HfZrVS$_{6}$ (Cm), (110)-layered antiferromagnetic order
functional: rVV10
computed band gap E$_{g}$: 0.00 eV

MnFeCo$_{3}$Ni$_{3}$ (P4mm), under biaxial strain of +3.6% in the (001) plane, other dimensions fixed
functional: PBEsol
computed band gap E$_{g}$: 0.00 eV

ScRe$_{5}$ (C2/m)
functional: LDA
computed band gap E$_{g}$: 0.00 eV

Mn$_{3}$Ge (P6$_{3}$/mmc)
functional: HSE06
computed band gap E$_{g}$: 0.00 eV
observed: Mn3Ge (phase not stated): band gap = 0 eV (a metal, no gap)